With SOGGA, we obtain for Mg3ZnSe4 in P-43m a formation energy of -0.99 eV atom⁻¹.
With MACE-MPA-0 (machine-learned potential), we obtain for Ba2Mg2ScBi4 in C2/m, No. 12 a lowest optical-branch frequency at the BZ center (negative for an imaginary mode) of 48.01 cm-1.
With r2SCAN meta-GGA, we obtain for B substituting for C in Ti2C in Fd-3m (6.25% B) a DOS near E_F (about ±0.4 eV) of 0.513 states/eV per atom.
Calculations on a (010)-cut slab of Ba3Cu2O5 (≈8-Å-thick layer with the outermost Ba substituted by Sr, indices in the ordered crystal's lattice basis) with HSE06 hybrid DFT yield an ionisation energy of 3.96 eV.
Calculations on the (0 0 1) surface plane of Au8Sn in I4/mmm, No. 139 (thickness t = 4.1 Å) with HSE12 yield a DOS near E_F (about ±0.2 eV) of 0.212 states/eV per atom.
With r2SCAN meta-GGA, we obtain for the (10-10) surface plane of Sc3Pt2Sn3 in P-62m, No. 189 (thickness t = 19.3 Å) a surface energy σ of 1.41 J m-2.
Calculations on Si substituting for B (site 2 of 4) in Ga3AlB4N8 in P3m1 (8.33% Si) with r2SCAN meta-GGA yield an a of 2.891 Å, a unit cell dimension c of 19.17 Å, an avg. dopant–NN distance of 1.706 Å and a change in average atomic volume of 2.023 %.
Calculations on the (110) surface of TiNi2Ga in P4/mmm (8.5 Å film) with DFT-LDA yield an electron work function of 4.22 eV.
Calculations on the (0 1 0) surface plane of Hf3BSe3 in P2_1/m, No. 11 (thickness t = 8.9 Å) with r2SCAN meta-GGA yield a DOS near E_F (about ±0.2 eV) of 0.309 states/eV per atom.
With HSE06 hybrid DFT, we obtain for a (11-20) film of YbHg2 (about 10 Å thick, with Ag for the outermost Hg) (remark: doubtful) a DOS near E_F (about ±0.2 eV) of 0.429 states/eV per atom.
With r2SCAN meta-GGA, we obtain for KNbO3 in Pm-3m a theoretical energy band gap of 1.93 eV.
With r2SCAN meta-GGA, we obtain for CrRu2Sn in R-3m, No. 166 a DOS near E_F (about ±0.4 eV) of 0.336 states/eV per atom and a largest on-site spin moment of 2.633 μB.
With HSE06 hybrid DFT, we obtain for the point defect K_{Sr} in scheelite-type SrMoO4 (1 out of 8) (remark: doubtful: it includes the strain energy of another functional's geometry) a substitutional energy of 6.41 eV.
With DFT (PBEsol), we obtain for the point defect Al_{Hg} (site 2 of 2) in ordered Cd0.25Hg0.75Te in P-4m2, No. 115 (1 out of 12) a substitutional energy of -0.03 eV.
With MACE-MPA-0 (machine-learned potential), we obtain for LaZn3Si in Fmm2, No. 42 an average volume per atom of 19.2 A^3/atom.
With r2SCAN+D3(BJ)-ATM, we obtain for the point defect Cl_{S} (site 3 of 4) in Rb2AgAsS4 in P-1, No. 2 (1 out of 16) (remark: doubtful) a theoretical largest energy gap near the Fermi level of 0.828 eV.
Calculations on the point defect Cl_{O} (site 1 of 2) in Mn2FeMoO6 in R3, No. 146 (1 out of 24) with r2SCAN meta-GGA (remark: doubtful: the cells may differ in a second way, such as a distortion that only some of them made, so their differences needn't come from the stated change) yield a net μ_spin per cell of 43 μB.
Calculations on the point defect Ca_{Ba}^0 (4-fold site) in Ba3CaMg in Cmcm, No. 63 (supercell size: 30 atoms) with DFT (PBEsol) yield a DOS near E_F (about ±0.4 eV) of 1.398 states/eV per atom.
Calculations on the point defect Bi_{Ge} (next to 4 Ge, 1 Nb, 5 Si and 4 Ti) in Ti3NbGe5Si3 in P2, No. 3 (1 out of 15) with DFT (PBEsol) yield a substitutional energy of 1.88 eV.
Calculations on SrTaIr in P4/nmm, No. 129 with DFT (PBEsol) yield a DOS near E_F (about ±0.4 eV) of 0.760 states/eV per atom.
Calculations on the point defect Ir_{Na}^0 in NaRaIrH6 in F-43m, No. 216 (supercell size: 36 atoms) with PBEsol+SOC (remark: doubtful: the moment doesn't fit the electron count, so bands are partly filled on this k-mesh) yield a net μ_spin per cell of 1.883 μB, a largest on-site spin moment of 1.587 μB and a maximum on-site orbital magnetic moment (absolute value) of 1.948 μB.
With r2SCAN meta-GGA, we obtain for Sc2PBi in R3m a formation energy of -1.16 eV atom⁻¹.
Calculations on the (11-20) surface plane of HfZrC in P3m1, No. 156 (thickness t = 6.5 Å) with HISS yield a DOS near E_F (about ±0.2 eV) of 0.706 states/eV per atom.
With DFT (PBEsol), we obtain for V6AlFeN2 in Amm2 a v_L (polycrystal) of 7.489 km s⁻¹, a transverse sound velocity v_t of the polycrystalline aggregate of 3.818 km s⁻¹ and a θ_D from elastic constants of 568.8 K.